DFT results

r2SCAN meta-GGA gives the (110) Ti<sub>5</sub>Pt<sub>4</sub>Pd surface [P4/mmm] (film thickness 5.9 Å) a density of states within about 0.2 eV of the Fermi level of 1.243 states/eV per atom.

HSE06 hybrid DFT gives the (110) Au<sub>2</sub>AgZn surface [P4/mmm] (film thickness 6.3 Å) (remark: doubtful) a density of states within about 0.2 eV of the Fermi level of 0.253 states/eV per atom.

HSE06 hybrid DFT predicts that the (101) surface of PtAu [P4/nmm] (10.6 Å film) has a density of states within about 0.2 eV of the Fermi level of 0.412 states/eV per atom.

BEEF-vdW predicts that the (110) TiMoC surface [I4<sub>1</sub>md] (film thickness 4.5 Å) has a density of states within about 0.2 eV of the Fermi level of 0.727 states/eV per atom.